{"formula": "zirconium tin carbide (ZrSnC2)", "sg": "P-4m2", "xc": "DFT-PBEsol", "hole effective mass (harmonic mean over directions) [mₑ]": 0.556}
{"formula": "SnPtSe4", "case": "sheet, +2% biaxial strain in its plane", "xc": "DFT-PBEsol", "ΔE vs. the undeformed cell [meV atom⁻¹]": 8.517, "average in-plane stress σ2D (+ tensile, − compressive) [N/m]": 1.616}